Calculated properties

Task: estimate the r2SCAN+rVV10 result for KLiSb2Cl8 (space group P-1).
Answer: Li quadrupolar coupling constant C$_{Q}$ (absolute value) 0.113 MHz, highest nuclear quadrupole resonance frequency of lithium 0.062 MHz, electric field gradient (EFG) V$_{zz}$ at antimony nuclei -15.6 ×10²¹ V/m², antimony electric field gradient (EFG) asymmetry parameter 0.63, Sb quadrupolar coupling constant C$_{Q}$ (absolute value) 205 MHz and highest nuclear quadrupole resonance frequency of antimony 57.6 MHz

Q: What does DFT-r2SCAN give for Mg3Rh4Bi (space group R-3m)?
A: The D(E$_{F}$) with spin-orbit interaction is 0.23 per eV per atom.

Q: What does r2SCAN+U give for Rb3Ac3PuO8 (space group R-3m)?
A: The electric field gradient (EFG) V$_{zz}$ at rubidium nuclei is -7.05 ×10²¹ V/m², the rubidium electric field gradient (EFG) asymmetry parameter is 0.10, the Rb quadrupolar coupling constant C$_{Q}$ (absolute value) is 22.8 MHz, the highest nuclear quadrupole resonance frequency of rubidium is 11.4 MHz, the electric field gradient (EFG) V$_{zz}$ at actinium nuclei is 56.5 ×10²¹ V/m² and the actinium electric field gradient (EFG) asymmetry parameter is 0.38.

Q: What does r2SCAN+rVV10 give for BiLaCa (space group I4/mmm)?
A: The shear elastic modulus is 27.6 GPa, the modulus of elasticity is 66.8 GPa, the Poisson's ratio ν is 0.21, the ρ$_{calc}$ is 6.56 g/cm3, the bulk modulus −V(∂P/∂V) is 37.5 GPa and the elastic anisotropy (universal index) is 0.14.

Q: What does r2SCAN+rVV10 give for C$_{17}$H$_{14}$N$_{2}$O$_{3}$ (space group P-1)?
A: The 2p-projected electron count per C site in the occupied bands is 2.7, the C 2p-band center vs. VBM (occupied states) is -5.23 eV, the 1s-projected electron count per H site in the occupied bands is 0.7, the H 1s-band center vs. VBM (occupied states) is -6.42 eV, the 2p-projected electron count per O site in the occupied bands is 4.7 and the O 2p-band center vs. VBM (occupied states) is -4.23 eV.

Task: estimate the DFT-r2SCAN result for B2SeS2 (space group I41md).
Answer: CBM effective mass 0.54 m₀

Q: What does r2SCAN+rVV10 give for C$_{24}$H$_{34}$CoN$_{2}$O$_{10}$ (space group P-1)?
A: The average volume per atom is 8.4 Å³/atom.

Task: estimate the DFT-r2SCAN result for CoTiZr (space group P2$_{1}$/m).
Answer: electric field gradient (EFG) V$_{zz}$ at zirconium nuclei -8.14 ×10²¹ V/m², zirconium electric field gradient (EFG) asymmetry parameter 0.20, Zr quadrupolar coupling constant C$_{Q}$ (absolute value) 34.7 MHz, highest nuclear quadrupole resonance frequency of zirconium 10.3 MHz, electric field gradient (EFG) V$_{zz}$ at titanium nuclei -2.14 ×10²¹ V/m² and titanium electric field gradient (EFG) asymmetry parameter 0.08

Task: estimate the DFT-r2SCAN result for Sc6CoSb2 (space group P-62m).
Answer: volume dependence of the magnetic moment, ∂ln m/∂ln V 0.67 and bulk modulus −V(∂P/∂V) 77.7 GPa

Task: estimate the r2SCAN+rVV10 result for In$_{2}$CdTe$_{3}$Se (space group P1).
Answer: distance to the convex hull 7 meV atom⁻¹, cohesive energy 2.93 eV atom⁻¹, ρ$_{calc}$ 5.67 g/cm3 and ΔH$_{f}$ (incl. SOC) -0.522 eV atom⁻¹

Task: estimate the DFT-r2SCAN result for Al$_{5}$Zn$_{2}$Sr (space group Immm).
Answer: bulk elastic modulus 66 GPa

Task: estimate the DFT-r2SCAN result for Ag$_{3}$GeF$_{7}$ (space group Cm).
Answer: mean net atomic charge of Ag from Bader analysis 0.80 e, mean net atomic charge of Ge from Bader analysis 2.78 e and mean net atomic charge of F from Bader analysis -0.74 e